ordered W0.5Mo0.5 [Fd-3m, cubic], dilute solid solution of tin
functional: r2SCAN meta-GGA
remark: it replaces W; with a chemical potential of 0.0 eV for the replaced atom
heat of solution with respect to the pure elemental solute: 1.25 eV

HfAl4C4 [P-3m1, trigonal], dilute solid solution of silicon
functional: r2SCAN meta-GGA
remark: it replaces Al; with a chemical potential of -0.39 eV for the replaced atom
heat of solution with respect to the pure elemental solute: -1.34 eV

Nb3B2 [P4/mbm, tetragonal], dilute solid solution of copper
functional: r2SCAN meta-GGA
remark: it replaces B; with a chemical potential of -1.78 eV for the replaced atom
heat of solution with respect to the pure elemental solute: 0.99 eV

LaFe9Si4 [I4/mcm, tetragonal], dilute solid solution of gallium
functional: r2SCAN meta-GGA
remark: it replaces Fe; with a chemical potential of -0.16 eV for the replaced atom
heat of solution with respect to the pure elemental solute: -0.28 eV

FeNi8 [I4/mmm, tetragonal], dilute solid solution of manganese
functional: r2SCAN meta-GGA
remark: it replaces Fe; with a chemical potential of -0.54 eV for the replaced atom
heat of solution with respect to the pure elemental solute: -0.75 eV

L10-ordered MnIr, dilute solid solution of antimony
functional: r2SCAN meta-GGA
remark: it replaces Ir; with a chemical potential of -0.66 eV for the replaced atom
heat of solution with respect to the pure elemental solute: 0.13 eV

orthorhombic NiGe [Pnma, orthorhombic], dilute solid solution of copper
functional: r2SCAN meta-GGA
remark: it replaces Ni; with a chemical potential of -0.53 eV for the replaced atom
heat of solution with respect to the pure elemental solute: 0.45 eV

B27 TiSi, dilute solid solution of calcium
functional: r2SCAN meta-GGA
remark: it replaces Ti; with a chemical potential of -1.54 eV for the replaced atom
heat of solution with respect to the pure elemental solute: 0.94 eV